Calculated properties

1. InGaZnO<sub>4</sub> with an amorphous structure, In atom (bonded to 5 O; 2.78 Å from the defect) at an O vacancy (charge +2; the missing O was bonded to 2 In, 1 Ga and 1 Zn; nearest metals Ga at 2.1 Å, In at 2.4 Å, Zn at 2.6 Å, In at 2.8 Å and Zn at 3.2 Å): HSE06 on r2SCAN geometries (remark: such values missed their lab check, which had only other elements; a learned potential made the glass; includes a lasting rearrangement of the glass) quadrupole coupling C_Q of ¹¹⁵In 383 MHz
2. amorphous phase of In-Ga-Zn-O with 3:1:2 cation stoichiometry, In atom (bonded to 6 O; to 5 O without the defect; 2.95 Å from the defect) at interstitial H (charge +1; as a hydroxyl; nearest metals Zn at 2.4 Å, In at 2.5 Å, Ga at 2.6 Å, Ga at 2.9 Å and In at 2.9 Å): HSE06 on r2SCAN geometries (remark: such values missed their lab check, which had only other elements; a learned potential made the glass; includes a lasting rearrangement of the glass) quadrupole coupling C_Q of ¹¹⁵In -363 MHz